Computed values

| crystal | case | functional | remark | result |
|---|---|---|---|---|
| pristine TiN(100) | tricarbonyl(trimethylenemethane)ruthenium adsorbed on a full inhibitor layer of benzenethiol (bound by PhSH → C6H5S* + ½ H2; 2.8 per nm²), less one molecule per cell,, 1.78 nm² surface unit cell, gas-phase pressure of 10 Pa | transition-state theory on r²SCAN+rVV10 | not checked against measurements; its electronic state is in doubt; with estimated vibrations | log10 of the equilibrium fractional coverage by the intact molecule, ignoring reactions (250 °C) -5.1 |
| bare Co(0001) | MoCl5 adsorbed on a full inhibitor layer of aniline (bound by aniline → C6H6N* + ½ H2; 2.0 per nm²), 1.47 nm² cell, gas at 10 Pa | transition-state theory on optB88-vdW//r²SCAN+rVV10 | not checked against measurements; the inhibitors move aside, over an unknown barrier; with estimated vibrations | log10 of the equilibrium fractional coverage by the intact molecule, ignoring reactions (400 °C) 0.0 |
| OH-terminated amorphous Al2O3 (7.2 OH nm⁻²) | dicarbonyl(cyclopentadienyl)cobalt adsorbed, 1.11 nm² surface unit cell, gas-phase pressure of 10 Pa | transition-state theory on HSE06-D3(BJ)//r²SCAN+rVV10 | not checked against measurements; includes a surface proton's move; one patch of a glass that a learned potential made; the slab has a lower form | log10 of the equilibrium fractional coverage by the intact molecule, ignoring reactions (250 °C) -6.0 |
| amorphous Si3N4 with 4.3 NH2 and 4.3 NH per nm² | (cyclopentadienyl)tris(dimethylamido)hafnium adsorbed on a full inhibitor layer of acetic acid (bound by AcOH + NH2* → C2H3O2* + NH3; 4.3 per nm²), less one molecule per cell,, 1.16 nm² cell, gas at 10 Pa | transition-state theory on HSE06-D3(BJ)//r²SCAN+rVV10 | not checked against measurements; one patch of a glass that a learned potential made; the slab has a lower form; with estimated vibrations | log10 of the equilibrium fractional coverage by the intact molecule, ignoring reactions (250 °C) -7.3 |
| bare amorphous HfO2 | MoCl5 adsorbed on a full inhibitor layer of aniline (bound by aniline → C6H6N* + H*; 1.7 per nm²), 1.19 nm² cell, gas at 10 Pa | transition-state theory on HSE06-D3(BJ)//r²SCAN+rVV10 | not checked against measurements; one patch of a glass that a learned potential made; with estimated vibrations | log10 of the equilibrium fractional coverage by the intact molecule, ignoring reactions (400 °C) 0.0 |
| clean (110) facet of W | H2O adsorbed on a full inhibitor layer of ethanol (bound by EtOH → C2H5O* + ½ H2; 6.7 per nm²), 1.48 nm² surface unit cell, gas-phase pressure of 10 Pa | transition-state theory on rev-vdW-DF2//r²SCAN+rVV10 | r2SCAN+rVV10 missed its lab check on layers' densities and losses; includes a rearrangement of the surface | log10 of the equilibrium fractional coverage by the intact molecule, ignoring reactions (250 °C) -9.4 |
| bare Mo(110) | GaCl3 adsorbed on a full inhibitor layer of (dimethylamino)trimethylsilane (bound by SiMe3(NMe2) → SiC5H14N* + ½ H2; 2.0 per nm²), 1.54 nm² cell, gas at 10 Pa | transition-state theory on r²SCAN+rVV10 | not checked against measurements; with estimated vibrations | log10 of the equilibrium fractional coverage by the intact molecule, ignoring reactions (250 °C) 0.0 |
| methylated amorphous SiO2 (a model of SiOCH), with 2.8 Si-CH3 and 1.4 OH per nm² | tricarbonyl(trimethylenemethane)ruthenium adsorbed, 1.45 nm² cell, gas at 10 Pa | transition-state theory on ωB97M-V//r²SCAN+rVV10 | not checked against measurements; one patch of a glass that a learned potential made; the slab may have a lower form | log10 of the equilibrium fractional coverage by the intact molecule, ignoring reactions (250 °C) -8.2 |
| clean (111) facet of Cu | trimethylaluminium adsorbed on a full inhibitor layer of acetic acid (bound by AcOH → C2H3O2* + ½ H2; 6.7 per nm²), less one molecule per cell,, 1.48 nm² surface unit cell, gas-phase pressure of 10 Pa | transition-state theory on r²SCAN+rVV10 | not checked against measurements; the inhibitors move aside, over an unknown barrier; with estimated vibrations | log10 of the equilibrium fractional coverage by the intact molecule, ignoring reactions (250 °C) -1.2 |
| bare Ru(0001) | tetrakis(tert-butoxo)hafnium adsorbed on a full inhibitor layer of butylphosphonic acid (bound by BuPO3H2 → PC4H10O3* + ½ H2; 5.7 per nm²), 1.57 nm² cell, gas at 10 Pa | transition-state theory on r²SCAN+rVV10 | not checked against measurements; the reference layer relaxed to a lower form; with estimated vibrations | log10 of the equilibrium fractional coverage by the intact molecule, ignoring reactions (250 °C) -9.3 |
| OH-terminated amorphous TiO2 (4.1 OH nm⁻²) | tricarbonyl(trimethylenemethane)ruthenium adsorbed, 1.46 nm² surface unit cell, gas-phase pressure of 10 Pa | transition-state theory on rev-vdW-DF2//r²SCAN+rVV10 | not checked against measurements; one patch of a glass that a learned potential made | log10 of the equilibrium fractional coverage by the intact molecule, ignoring reactions (250 °C) -7.6 |
| hydroxylated monoclinic ZrO2(-111), with 4.5 bridging OH per nm² | MoCl5 adsorbed on a full inhibitor layer of butanethiol (bound by BuSH + OH* → C4H9S* + H2O; 3.0 per nm²), 1.33 nm² cell, gas at 10 Pa | transition-state theory on r²SCAN+rVV10 | not checked against measurements; with estimated vibrations | log10 of the equilibrium fractional coverage by the intact molecule, ignoring reactions (400 °C) 0.0 |
| amorphous MoO3 surface bearing 4.1 OH groups per square nanometer, a model of the native oxide on Mo metal | tricarbonyl(trimethylenemethane)ruthenium adsorbed on a full inhibitor layer of acetic acid (bound by AcOH + OH* → C2H3O2* + H2O; 4.1 per nm²), 1.46 nm² surface unit cell, gas-phase pressure of 10 Pa | transition-state theory on HSE06-D3(BJ)//r²SCAN+rVV10 | not checked against measurements; a structure isn't fully relaxed; one patch of a glass that a learned potential made; the reference layer relaxed to a lower form; with estimated vibrations | log10 of the equilibrium fractional coverage by the intact molecule, ignoring reactions (250 °C) -8.8 |
| AlN(0001), with NH2 on three in four of the top Al atoms and NH3 on the rest | (ethylcyclopentadienyl)(pyrrolyl)ruthenium adsorbed, 1.00 nm² cell, gas at 10 Pa | transition-state theory on optB88-vdW//r²SCAN+rVV10 | not checked against measurements; the polar slab has an unscreened field | log10 of the equilibrium fractional coverage by the intact molecule, ignoring reactions (250 °C) -5.4 |
| clean Si(100)-p(2×2) with buckled dimers | SnCl4 adsorbed, 1.18 nm² surface unit cell, gas-phase pressure of 10 Pa | transition-state theory on r²SCAN+rVV10 | a lower, reacted state exists | log10 of the equilibrium fractional coverage by the intact molecule, ignoring reactions (250 °C) -7.9 |